DFT results

ωB97M-V/SMD//B3LYP-D4 predicts that aqueous-phase oxidation of Ge(OH)3-H at the Ge-H bond by the HO2⁻ anion (3 further explicit waters, etchant at 1 mol/L, multistep oxidation) (remark: this method missed its lab check; probably too high, as this functional overestimates saddles with a long O-O bond) has a ΔG‡ of TS2 measured from the separated reactants at 25 °C (H–O formation with Ge–H and O–O scission) of 93.3 kJ mol⁻¹.
CCSD(T)//ωB97X-D3(BJ) gives NCO⁻ formation from gaseous AlH2(NCO) by electron-induced ion-pair dissociation, leaving AlH2⁺ (remark: not checked against measurements) a 0 K thermochemical threshold energy of 8.88 eV.
ωB97X-D3(BJ) gives gaseous MoS (name: molybdenum monosulfide) a distance between Mo and S of 2.106 Å.
harmonic transition-state theory on optB88-vdW//rev-vdW-DF2 gives surface decomposition of AlH2Br* to AlHBr* + H* on the Al termination of Al3Ta(110) (remark: the same calculation in rev-vdW-DF2 missed its lab check on barriers) a log10 kf(200 °C) in s⁻¹ of 6.1, a log10 kf(300 °C) in s⁻¹ of 7.4, a log10 kf(400 °C) in s⁻¹ of 8.4 and a log10 of the reaction probability per gas-surface collision at 300 °C of 0.0.